Calculations on AuAg (P4/nmm, tetragonal) with GGA-PBEsol yield a resistivity–mean free path product in the basal plane of 8.512 10⁻¹⁶ Ω m² and a c-axis resistivity–mean free path product of 9.674 10⁻¹⁶ Ω m².
With GGA-PBEsol, we obtain for Hf2Co (I4/mcm, tetragonal) a resistivity–mean free path product in the basal plane of 13.07 10⁻¹⁶ Ω m², a c-axis resistivity–mean free path product of 13.53 10⁻¹⁶ Ω m² and a Voigt-Reuss-Hill Poisson ratio ν_VRH of 0.393.
Calculations on δ-AuSn (P63/mmc) with GGA-PBEsol yield a resistivity–mean free path product in the basal plane of 10.50 10⁻¹⁶ Ω m² and a c-axis resistivity–mean free path product of 12.16 10⁻¹⁶ Ω m².
Calculations on Zr2CO (R-3m, rhombohedral) (under uniaxial strain of +1% in the [0001] direction, other dimensions fixed) with r²SCAN yield a resistivity–mean free path product in the basal plane of 9.720 10⁻¹⁶ Ω m², a c-axis resistivity–mean free path product of 29.98 10⁻¹⁶ Ω m², a ΔE vs. the undeformed cell of 1.304 meV atom⁻¹ and a tension-positive uniaxial stress of 3.267 GPa.
With LDA (VWN), we obtain for Pt (biaxially strained by +0.75% in the (111) plane) a resistivity–mean free path product in the basal plane of 3.666 10⁻¹⁶ Ω m² and a c-axis resistivity–mean free path product of 3.277 10⁻¹⁶ Ω m².
Calculations on LaRu2GeAs (I4mm, tetragonal) with GGA-PBEsol yield a resistivity–mean free path product in the basal plane of 25.48 10⁻¹⁶ Ω m², a c-axis resistivity–mean free path product of 9.259 10⁻¹⁶ Ω m², a Voigt-Reuss-Hill Poisson ratio ν_VRH of 0.264, a speed of sound (longitudinal, polycrystalline) of 5.168 km s⁻¹, a polycrystalline transverse sound velocity of 2.925 km s⁻¹ and a θ_D from elastic constants of 368.1 K.
Calculations on YPd2Al (R-3m, rhombohedral) with r²SCAN yield a resistivity–mean free path product in the basal plane of 8.178 10⁻¹⁶ Ω m² and a c-axis resistivity–mean free path product of 16.38 10⁻¹⁶ Ω m².
With r²SCAN, we obtain for TiRu2Sb (P4/mmm, tetragonal) a resistivity–mean free path product in the basal plane of 25.73 10⁻¹⁶ Ω m² and a c-axis resistivity–mean free path product of 9.403 10⁻¹⁶ Ω m².
Calculations on RuLiZn2 (P4/mmm) with GGA-PBEsol yield a resistivity–mean free path product in the basal plane of 9.061 10⁻¹⁶ Ω m², a c-axis resistivity–mean free path product of 12.18 10⁻¹⁶ Ω m², a Voigt-Reuss-Hill Poisson ratio ν_VRH of 0.307, a speed of sound (longitudinal, polycrystalline) of 5.188 km s⁻¹, a polycrystalline transverse sound velocity of 2.735 km s⁻¹ and a θ_D from elastic constants of 387.3 K.
Calculations on In3Se (R-3m, rhombohedral) with GGA-PBEsol yield a resistivity–mean free path product in the basal plane of 14.92 10⁻¹⁶ Ω m² and a c-axis resistivity–mean free path product of 12.45 10⁻¹⁶ Ω m².
With r2SCAN+D3(BJ)-ATM, we obtain for body-centered cubic Ba (biaxially strained by -1.5% in the (001) plane) a resistivity–mean free path product in the basal plane of 24.18 10⁻¹⁶ Ω m², a c-axis resistivity–mean free path product of 22.65 10⁻¹⁶ Ω m², a ΔE vs. the undeformed cell of 1.278 meV atom⁻¹ and an average in-plane stress (tensile positive) of -0.208 GPa.
With r²SCAN, we obtain for NiInCu2 (I-4m2, tetragonal) a resistivity–mean free path product in the basal plane of 7.769 10⁻¹⁶ Ω m² and a c-axis resistivity–mean free path product of 6.948 10⁻¹⁶ Ω m².
Calculations on IrCu2Al (I4/mmm) (on the lattice of NiCu2Al) with GGA-PBEsol yield a resistivity–mean free path product in the basal plane of 9.657 10⁻¹⁶ Ω m² and a c-axis resistivity–mean free path product of 6.346 10⁻¹⁶ Ω m².
With r2SCAN+rVV10, we obtain for TaNiCu (P-6m2, hexagonal) a resistivity–mean free path product in the basal plane of 8.789 10⁻¹⁶ Ω m² and a c-axis resistivity–mean free path product of 6.433 10⁻¹⁶ Ω m².
Calculations on ScTiIrGa (P4mm, tetragonal) with r²SCAN yield a resistivity–mean free path product in the basal plane of 17.42 10⁻¹⁶ Ω m² and a c-axis resistivity–mean free path product of 8.062 10⁻¹⁶ Ω m².
Calculations on Sc2PN (R-3m) with GGA-PBEsol yield a resistivity–mean free path product in the basal plane of 19.05 10⁻¹⁶ Ω m² and a c-axis resistivity–mean free path product of 39.66 10⁻¹⁶ Ω m².
With GGA-PBEsol, we obtain for Y2ZrRh3 (P-3m1) a resistivity–mean free path product in the basal plane of 12.06 10⁻¹⁶ Ω m², a c-axis resistivity–mean free path product of 13.01 10⁻¹⁶ Ω m², a Voigt-Reuss-Hill Poisson ratio ν_VRH of 0.378, a speed of sound (longitudinal, polycrystalline) of 4.595 km s⁻¹, a polycrystalline transverse sound velocity of 2.038 km s⁻¹ and a θ_D from elastic constants of 258.2 K.
With r²SCAN, we obtain for K (Im-3m) (-2% biaxial strain in the (001) plane) a resistivity–mean free path product in the basal plane of 22.82 10⁻¹⁶ Ω m², a c-axis resistivity–mean free path product of 22.79 10⁻¹⁶ Ω m², a ΔE vs. the undeformed cell of 0.624 meV atom⁻¹ and an average in-plane stress (tensile positive) of -0.048 GPa.
With GGA-PBEsol, we obtain for TaIrGe (P-6m2, hexagonal) (cell parameters taken from HfIrGe) a resistivity–mean free path product in the basal plane of 29.85 10⁻¹⁶ Ω m² and a c-axis resistivity–mean free path product of 27.96 10⁻¹⁶ Ω m².
Calculations on VAu3 (P4/mmm, tetragonal) (cell parameters taken from NbAu3) with GGA-PBEsol yield a resistivity–mean free path product in the basal plane of 7.178 10⁻¹⁶ Ω m² and a c-axis resistivity–mean free path product of 12.62 10⁻¹⁶ Ω m².
With r²SCAN, we obtain for bcc Ta (biaxially strained by -1.5% in the (111) plane) a resistivity–mean free path product in the basal plane of 4.305 10⁻¹⁶ Ω m², a c-axis resistivity–mean free path product of 4.198 10⁻¹⁶ Ω m², a ΔE vs. the undeformed cell of 7.197 meV atom⁻¹ and an average in-plane stress (tensile positive) of -4.564 GPa.
With GGA-PBEsol, we obtain for ScIn3 (I4/mmm) a resistivity–mean free path product in the basal plane of 11.76 10⁻¹⁶ Ω m² and a c-axis resistivity–mean free path product of 9.521 10⁻¹⁶ Ω m².
With GGA-PBEsol, we obtain for Sr2Al3Zn (R-3m, rhombohedral) (remark: doubtful) a resistivity–mean free path product in the basal plane of 11.34 10⁻¹⁶ Ω m².
Calculations on Ti3Nb2Pd (P4/mmm, tetragonal) with GGA-PBEsol yield a resistivity–mean free path product in the basal plane of 5.790 10⁻¹⁶ Ω m², a c-axis resistivity–mean free path product of 21.49 10⁻¹⁶ Ω m², a Voigt-Reuss-Hill Poisson ratio ν_VRH of 0.376, a speed of sound (longitudinal, polycrystalline) of 5.318 km s⁻¹, a polycrystalline transverse sound velocity of 2.368 km s⁻¹ and a θ_D from elastic constants of 314.2 K.
Calculations on CaRh3GaGe (P-6m2, hexagonal) with GGA-PBEsol yield a resistivity–mean free path product in the basal plane of 30.74 10⁻¹⁶ Ω m², a c-axis resistivity–mean free path product of 5.190 10⁻¹⁶ Ω m², a Voigt-Reuss-Hill Poisson ratio ν_VRH of 0.286, a speed of sound (longitudinal, polycrystalline) of 5.530 km s⁻¹, a polycrystalline transverse sound velocity of 3.029 km s⁻¹ and a θ_D from elastic constants of 392.4 K.
With r²SCAN, we obtain for HfSnS2 (R-3m, rhombohedral) a resistivity–mean free path product in the basal plane of 11.31 10⁻¹⁶ Ω m² and a c-axis resistivity–mean free path product of 25.25 10⁻¹⁶ Ω m².
Calculations on SiAs (I4mm) with r²SCAN yield a resistivity–mean free path product in the basal plane of 8.215 10⁻¹⁶ Ω m² and a c-axis resistivity–mean free path product of 66.39 10⁻¹⁶ Ω m².
With GGA-PBEsol, we obtain for CaRh3SiGe (P-6m2) a resistivity–mean free path product in the basal plane of 32.09 10⁻¹⁶ Ω m², a c-axis resistivity–mean free path product of 6.463 10⁻¹⁶ Ω m², a Voigt-Reuss-Hill Poisson ratio ν_VRH of 0.271, a speed of sound (longitudinal, polycrystalline) of 6.028 km s⁻¹, a polycrystalline transverse sound velocity of 3.379 km s⁻¹ and a θ_D from elastic constants of 441.2 K.
Calculations on β-Sn (I41/amd, tetragonal) with GGA-PBEsol yield a resistivity–mean free path product in the basal plane of 8.027 10⁻¹⁶ Ω m² and a c-axis resistivity–mean free path product of 9.166 10⁻¹⁶ Ω m².
Calculations on YZr2Au (P4mm) (on the lattice of YZr2Ni) with r²SCAN yield a resistivity–mean free path product in the basal plane of 12.42 10⁻¹⁶ Ω m² and a c-axis resistivity–mean free path product of 15.91 10⁻¹⁶ Ω m².
With GGA-PBEsol, we obtain for LaCd3Al2 (P6/mmm, hexagonal) a resistivity–mean free path product in the basal plane of 14.09 10⁻¹⁶ Ω m², a c-axis resistivity–mean free path product of 14.13 10⁻¹⁶ Ω m², a Voigt-Reuss-Hill Poisson ratio ν_VRH of 0.288, a speed of sound (longitudinal, polycrystalline) of 4.066 km s⁻¹, a polycrystalline transverse sound velocity of 2.220 km s⁻¹ and a θ_D from elastic constants of 263.0 K.
With GGA-PBEsol, we obtain for Sr2ZnAgP2 (P-6m2, hexagonal) a resistivity–mean free path product in the basal plane of 14.66 10⁻¹⁶ Ω m², a c-axis resistivity–mean free path product of 75.46 10⁻¹⁶ Ω m², a Voigt-Reuss-Hill Poisson ratio ν_VRH of 0.286, a speed of sound (longitudinal, polycrystalline) of 4.378 km s⁻¹, a polycrystalline transverse sound velocity of 2.396 km s⁻¹ and a θ_D from elastic constants of 282.7 K.